Compound & System & Theory & Remark & Result \\
\hline
amorphous HfO$_{2}$ surface bearing 6.7 OH groups per nm² & MoCl5 adsorbed on a full inhibitor layer of aniline (bound by aniline + OH* → C6H6N* + H2O; 4.2 per nm²), less one molecule per cell,, slab cell with a surface area of 1.19 nm² & transition-state theory on rev-vdW-DF2//r2SCAN+rVV10 & not checked against measurements; one patch of a glass that a learned potential made; with estimated vibrations & Arrhenius activation energy of molecular desorption at 400 °C 1.13 eV; log10 of the rate constant for non-dissociative desorption in s⁻¹ at 250 °C 8.5; log10 of the rate constant for non-dissociative desorption in s⁻¹ at 400 °C 10.9; log10 of the rate constant for non-dissociative desorption in s⁻¹ at 550 °C 12.4 \\
m-ZrO$_{2}$ (space group P21/c) with substitutional La at 3.12% and Y at 3.12% of cation sites plus charge-compensating vacancies at 1.56% of O sites & fully relaxed Zr$_{30}$LaYO$_{63}$ supercell, one special quasi-random structure & HSE06 on r2SCAN+rVV10 geometries & not checked against measurements & ΔE$_{HOMO}$ relative to the polar Pca2_1 phase, aligned at the anions 0.00 eV; conduction band edge relative to that of the polar Pca21 phase, with levels aligned at the anions 0.07 eV \\